When Pt3Ba4O9 (P1) is calculated with DFT-r2SCAN, the volume is 15.9 Å³/atom.

We ran DFT-r2SCAN on GaMnV4 (P4/mmm) and found that its volume is 13.8 Å³/atom.

We ran r²SCAN+rVV10 on AlY4At5 (C2/m) and found that its volume is 36.2 Å³/atom.

We ran r²SCAN+rVV10 on AgNaBrCl (P-6m2) and found that its volume is 27.4 Å³/atom.

We ran DFT-r2SCAN on ordered Sr0.25Ca0.75Ga (P4/mmm) and found that its volume is 25.5 Å³/atom.

We ran DFT-r2SCAN on Al2Ni6Sc3 (Im-3m) and found that its volume is 14.2 Å³/atom.

When UAg2Cs3Br9 (P-3m1) is calculated with r²SCAN+U, the volume is 36.6 Å³/atom.

When KH2AsO4 (potassium arsenate monobasic) (I-42d) is calculated with DFT-r2SCAN, the volume is 12.8 Å³/atom.